Compound  Space group  Case  Method  Remark  Result
Zr3TiV2C6  P3m1  -  DFT (LDA)  -  N(E) within ~0.4 eV of EF 0.366 states/eV per atom
Ge2Sn5Si  Cmm2  -  DFT (r2SCAN)  -  N(E) within ~0.4 eV of EF 0.101 states/eV per atom; highest Γ-point phonon frequency of the simulation cell 342.6 1/cm; energy of mixing ΔE_mix (reference states: GeSi3 and GeSn3, both in space group Cmme) 45.12 meV atom⁻¹
Pt3Se2S6  P1  -  DFT-PBEsol  -  N(E) within ~0.4 eV of EF 0.437 states/eV per atom; Hill shear modulus 38.46 GPa; Hill-averaged Young's modulus 99.54 GPa; highest Γ-point phonon frequency of the simulation cell 345.2 1/cm; Voigt-Reuss-Hill Poisson ratio ν_VRH 0.294; vL (polycrystal) 4.090 km s⁻¹
NiPd4Bi  C2/m  -  hybrid DFT (HSE06)  -  N(E) within ~0.4 eV of EF 0.531 states/eV per atom
BaCa3Sn2Bi2  Fmmm  -  DFT-PBEsol  -  N(E) within ~0.4 eV of EF 0.486 states/eV per atom; Hill shear modulus 17.95 GPa; Hill-averaged Young's modulus 46.51 GPa; highest Γ-point phonon frequency of the simulation cell 173.0 1/cm; Voigt-Reuss-Hill Poisson ratio ν_VRH 0.296; vL (polycrystal) 3.154 km s⁻¹
IrGe  P6_3/mmc  -  DFT-PBEsol  -  N(E) within ~0.4 eV of EF 0.381 states/eV per atom; highest Γ-point phonon frequency of the simulation cell 229.1 1/cm
MnIr3  P2/m  -  optB88-vdW  -  N(E) within ~0.4 eV of EF 1.081 states/eV per atom; highest spin moment of any atom 2.819 Bohr magnetons
W2Re2S7Se  P3m1  -  TM  -  N(E) within ~0.4 eV of EF 0.481 states/eV per atom
PtPd2Al  I4/mcm  -  optB88-vdW  -  N(E) within ~0.4 eV of EF 0.568 states/eV per atom
NiRu3Cu8  P-3m1  -  BEEF-vdW  -  N(E) within ~0.4 eV of EF 0.798 states/eV per atom
SrCaY2Au4Zn4  C2/m  +1.2% biaxial strain in the (001) plane  vdW-DF-cx  doubtful: the average over energy may be far from the value at the Fermi level itself, and can even change the other way  N(E) within ~0.4 eV of EF 0.614 states/eV per atom
Ba2Mg2Al  C2/m  -  hybrid DFT (HSE06)  -  N(E) within ~0.4 eV of EF 0.619 states/eV per atom
ZrMo2N3  P4/mmm  -  hybrid DFT (HSE06)  -  N(E) within ~0.4 eV of EF 0.510 states/eV per atom
Ba3Ti2Se6  I4/mmm  lattice fixed to that of Ba3Ti2S6  DFT (r2SCAN)  doubtful: the cells may be in different spin or electronic states, so their differences needn't come from the stated change  N(E) within ~0.4 eV of EF 0.634 states/eV per atom
Ca3YAl8  P3m1  -  hybrid DFT (HSE06)  -  N(E) within ~0.4 eV of EF 0.429 states/eV per atom
hcp Sc  -  -  HISS  -  N(E) within ~0.4 eV of EF 1.438 states/eV per atom
CrMoAu10  C2/m  -  DFT-PBEsol  doubtful  N(E) within ~0.4 eV of EF 0.588 states/eV per atom; spin polarization around the Fermi energy 15.33 %; highest spin moment of any atom 3.613 Bohr magnetons; energy of mixing ΔE_mix (reference states: CrAu5 and MoAu5, both in space group C2/m) 2.798 meV atom⁻¹
NbWRu6Si4  I4/mmm  +0.5% uniaxial strain along [001]  hybrid DFT (HSE06)  -  N(E) within ~0.4 eV of EF 0.347 states/eV per atom
NiAgCu3Al2  Cm  -  AM05  -  N(E) within ~0.4 eV of EF 0.317 states/eV per atom
Ti3W3Ge2Si  P-62m  -  HISS  -  N(E) within ~0.4 eV of EF 0.449 states/eV per atom; Hill shear modulus 100.4 GPa; Hill-averaged Young's modulus 260.9 GPa; elastic stiffness c11 367.6 GPa; elastic stiffness c12 184.5 GPa; elastic stiffness c13 133.2 GPa
La4Zn  I4/mmm  -  DFT-PBEsol  -  N(E) within ~0.4 eV of EF 1.323 states/eV per atom; highest Γ-point phonon frequency of the simulation cell 136.3 1/cm
Y6AsPSe4  C2/m  -  DFT (r2SCAN)  -  N(E) within ~0.4 eV of EF 0.400 states/eV per atom; highest Γ-point phonon frequency of the simulation cell 307.4 1/cm; energy of mixing ΔE_mix (reference states: Y3PSe2 and Y3AsSe2, both in space group P-3m1) 0.335 meV atom⁻¹
MgFe2O3  Immm  -  DFT (r2SCAN)  doubtful: the run may have ended in a false, metastable or unconverged electronic or spin state  N(E) within ~0.4 eV of EF 0.387 states/eV per atom; spin polarization around the Fermi energy -99.99 %; highest Γ-point phonon frequency of the simulation cell 513.0 1/cm
La4Au2Zn5Ag  Fmm2  -  rMS-RPBEl  -  N(E) within ~0.4 eV of EF 0.813 states/eV per atom
Hf2ZnN  C2/m  -  DFT (LDA)  -  N(E) within ~0.4 eV of EF 0.430 states/eV per atom
Mn3PtAs  P-4m2  -  DFT-PBEsol  -  N(E) within ~0.4 eV of EF 0.765 states/eV per atom; highest spin moment of any atom 3.281 Bohr magnetons
NiIn2  I4/mcm  -  SG4  -  N(E) within ~0.4 eV of EF 0.495 states/eV per atom
BaSrPt2Ge6  Amm2  -  DFT (r2SCAN)  -  N(E) within ~0.4 eV of EF 0.317 states/eV per atom; highest Γ-point phonon frequency of the simulation cell 232.5 1/cm; energy of mixing ΔE_mix (reference states: BaPtGe3 and SrPtGe3, both in space group I4mm) 2.390 meV atom⁻¹
ZrPt6Si4  P-6m2  lattice fixed to that of ZrNi6Si4  DFT (r2SCAN)  doubtful: the average over energy may be far from the value at the Fermi level itself, and can even change the other way  N(E) within ~0.4 eV of EF 0.315 states/eV per atom
CaCl2-type RuO2  -  -  DFT-PBEsol  -  N(E) within ~0.4 eV of EF 0.683 states/eV per atom; highest Γ-point phonon frequency of the simulation cell 715.2 1/cm
Nb10CoIr  C2/m  -  HSE12s  -  N(E) within ~0.4 eV of EF 0.692 states/eV per atom
Sc2BiTe  C2/m  -  DFT (r2SCAN)  -  N(E) within ~0.4 eV of EF 0.596 states/eV per atom